{"formula": "Ca3PdGa3Ge2", "sg": "P-62m", "case": "(10-10) surface plane, 17.9 Å thick", "xc": "r2SCAN+SOC", "E_vac − EF [eV]": 3.07}
{"formula": "Ag5F3Br2", "sg": "C2/m", "xc": "SevenNet-l3i5 (machine-learned potential)", "remark": "doubtful: it relaxed to a cell whose proportions differ from the given one's by over 8%", "average volume per atom [A^3/atom]": 19.3}